Simulation summary

Calculations on sodium tetrachloroferrate (space group No. 19) with r2SCAN+U+rVV10 yield a formation energy of -1.39 eV/atom.

Calculations on ytterbium arsenate (space group No. 141) with r2SCAN yield a formation energy of -2.40 eV/atom.